First-principles data

| Crystal | Functional | net change in energy since the start [eV] |
|---|---|---|
| Si: silicon with 3 C and 2 N added, structure db27e1 | PBEsol | -0.81 |